Within DD-r2SCAN, Si on Hf's site next to W on Hf's site in monoclinic HfO2 (P21/c) (net spin 1 μB at charge +1 and 2 μB at charge 0, in a metastable form at charge +1) (remark: the host also self-traps holes; such values missed their lab check) is found to have a vertical emission energy if radiative (hole capture at charge 0) of 2.72 eV and a vertical photoionization energy (hole release from charge +1) of 4.62 eV.

Within HSE, the Sc$_\text{Si}$–V$_\text{Si}$ complex in 4H-carborundum (on the hexagonal site of Si and the quasi-cubic site of Si, net spin 2 μB at charge -1 and 3 μB at charge -2, in a metastable form at charge -1) (remark: the same atoms are lower as another defect; may be a broken-symmetry spin state; the spin is unsure; the pair isn't bound at some charges; such energies were too low in their lab check) is found to have a vertical emission energy if radiative (electron capture at charge -1) of 1.23 eV, a vertical photoionization energy (electron release from charge -2) of 1.70 eV, a vertical emission energy if radiative (hole capture at charge -2) of 1.44 eV and a vertical photoionization energy (hole release from charge -1) of 1.91 eV.